At the r2SCAN+rVV10 level, Co_6 on a bare (110)-oriented rutile TiO₂ substrate (lowest flat-lying form) (remark: depends on the slab's thickness) shows a shortest Co-Co distance in the cluster of 2.32 Å, a nearest-neighbour distance to surface O of 1.97 Å, a sum of the Bader charges of the cluster atoms of 2.38 e, a ms of the cluster (Hirshfeld, net) of 12.3 μB and an E_adh (vs. isolated cluster at its as-adsorbed geometry, positive if bound) of 8.39 eV. At the r2SCAN+rVV10 level, a 2-atom Co cluster on bare CoSi2(111), ending in a Si-Co-Si trilayer (lowest flat-lying form) (remark: the flat form isn't level) shows a shortest Co-Co distance in the cluster of 2.42 Å, a nearest-neighbour distance to surface Si of 2.24 Å, a sum of the Bader charges of the cluster atoms of 0.14 e, a ms of the cluster (Hirshfeld, net) of 3.5 μB and an E_adh (vs. isolated cluster at its as-adsorbed geometry, positive if bound) of 7.55 eV.